First-principles data

[DFT (r2SCAN)] Cu2B2O3I2 (space group P321): density = 4.22 g/cm³, cohesive energy = 4.93 eV/atom
[DFT (r2SCAN)] NiZnAg2O4 (space group C2/c): density = 7.21 g/cm³, energy above competing phases = -24 meV/atom, cohesive energy = 3.78 eV/atom